First-principles data

Co2Ni2InSb (P-6m2), (11-20) surface, 8.5 Å film by DFT (PBEsol) (remark: not the ground state) -> mean distance to the nearest neighbour 2.495 Å, distance between the film's outermost nuclei 7.362 Å, shortest distance between two atoms 2.426 Å
InMgPt, slab cut parallel to the (100) plane, roughly 14 Å in thickness, outermost In sites occupied by Sn by DFT (PBEsol) -> mean distance to the nearest neighbour 2.734 Å, height between the outermost atoms 12.47 Å, distance from a replaced site to the nearest atom of the rest of the film 2.738 Å